compound, symmetry, method, remark, result
Ag2CdSiSeS3, "Cm, monoclinic", r2SCAN meta-GGA, signs depend on the cell's orientation, Pockels coefficient r53 -0.37 pm/V; Pockels coefficient r62 -0.26 pm/V; Pockels coefficient r21 0.23 pm/V; Pockels coefficient r33 0.02 pm/V
MgZnO2, "P3m1, trigonal", r2SCAN meta-GGA, signs depend on the cell's orientation, Pockels coefficient r13 -1.47 pm/V; Pockels coefficient r51 -1.27 pm/V; Pockels coefficient r22 0.32 pm/V; Pockels coefficient r33 -0.28 pm/V
MgHgTe2, "Pmn2_1, orthorhombic", r2SCAN and r2SCAN+rVV10, signs depend on the cell's orientation, Pockels coefficient r13 11.7 pm/V; Pockels coefficient r51 10.8 pm/V; Pockels coefficient r23 -8.20 pm/V; Pockels coefficient r42 -7.65 pm/V; Pockels coefficient r33 1.01 pm/V
Mo3Se4S2, P3m1, r2SCAN and r2SCAN+rVV10, signs depend on the cell's orientation, Pockels coefficient r33 1.34 pm/V; Pockels coefficient r51 -0.22 pm/V; Pockels coefficient r22 0.14 pm/V; Pockels coefficient r13 -0.07 pm/V
Li4Ga3Si3O12Br, "P-43n, cubic", r2SCAN meta-GGA, signs depend on the cell's orientation, Pockels coefficient r41 -0.68 pm/V
NaGaO2, "Pna2_1, orthorhombic", r2SCAN meta-GGA, signs depend on the cell's orientation, Pockels coefficient r33 0.86 pm/V; Pockels coefficient r23 -0.31 pm/V; Pockels coefficient r42 -0.29 pm/V; Pockels coefficient r51 -0.20 pm/V; Pockels coefficient r13 -0.06 pm/V
La3CuSiSe7, P63, r2SCAN and r2SCAN+rVV10, signs depend on the cell's orientation, Pockels coefficient r33 -0.73 pm/V; Pockels coefficient r13 -0.38 pm/V; Pockels coefficient r51 -0.38 pm/V; Pockels coefficient r41 0.10 pm/V
wurtzite BeO, "P6_3mc, hexagonal", r2SCAN meta-GGA, signs depend on the cell's orientation, Pockels coefficient r33 1.35 pm/V; Pockels coefficient r13 -0.57 pm/V; Pockels coefficient r51 -0.37 pm/V
βII-Li3VO4, -, r2SCAN meta-GGA, signs depend on the cell's orientation, Pockels coefficient r13 -0.61 pm/V; Pockels coefficient r51 -0.58 pm/V; Pockels coefficient r42 -0.46 pm/V; Pockels coefficient r33 0.27 pm/V; Pockels coefficient r23 -0.25 pm/V
crawfordite (Na3Sr(CO3)(PO4)), -, r2SCAN meta-GGA, signs depend on the cell's orientation, Pockels coefficient r43 -0.18 pm/V; Pockels coefficient r12 -0.07 pm/V
La3InO6, "Cmc2_1, orthorhombic", r2SCAN meta-GGA, signs depend on the cell's orientation, Pockels coefficient r33 2.71 pm/V; Pockels coefficient r51 -1.34 pm/V; Pockels coefficient r13 -1.34 pm/V; Pockels coefficient r42 -0.56 pm/V; Pockels coefficient r23 -0.38 pm/V
AgCu2PS4, "I-42m, tetragonal", r2SCAN meta-GGA, signs depend on the cell's orientation, Pockels coefficient r41 2.24 pm/V; Pockels coefficient r63 2.09 pm/V
Bi2MgHfO6, "R3, rhombohedral", r2SCAN meta-GGA, signs depend on the cell's orientation, Pockels coefficient r33 10.9 pm/V; Pockels coefficient r13 10.6 pm/V; Pockels coefficient r51 10.5 pm/V; Pockels coefficient r22 6.38 pm/V; Pockels coefficient r11 3.70 pm/V; Pockels coefficient r41 3.09 pm/V
BaP2O6, P212121, r2SCAN meta-GGA, signs depend on the cell's orientation, Pockels coefficient r63 -0.13 pm/V; Pockels coefficient r52 0.09 pm/V; Pockels coefficient r41 0.03 pm/V
In2Te2Se, "Cc, monoclinic", r2SCAN and r2SCAN+rVV10, signs depend on the cell's orientation, Pockels coefficient r51 2.35 pm/V; Pockels coefficient r42 2.26 pm/V; Pockels coefficient r31 1.88 pm/V; Pockels coefficient r53 1.03 pm/V
santite (KB5O6(OH)4·2H2O), -, r2SCAN and r2SCAN+rVV10, signs depend on the cell's orientation, Pockels coefficient r42 -1.10 pm/V; Pockels coefficient r23 -0.82 pm/V; Pockels coefficient r33 0.66 pm/V; Pockels coefficient r51 0.09 pm/V; Pockels coefficient r13 0.06 pm/V